First-principles data

DFT (r2SCAN) run on Ca₂Al₂SnSi₆O₁₈(OH)₂·2H₂O (P2₁/c, No. 14) finished: average volume per atom = 11.5 Å³/atom
DFT (r2SCAN) run on MgAuAl (P4/nmm, No. 129) finished: plasma frequency anisotropy ω_p,mid/ω_p,max along the principal axes = 1, solar-weighted absorptance of a planar surface = 25 %, daylight transmittance at a film thickness of 10 nm = 33 %, plasmonic quality factor −ε_1/ε_2 at 300 nm = 1.26, reflectance R at λ = 300 nm = 67 %, absolute reflectance anisotropy between polarizations at 300 nm = 1 points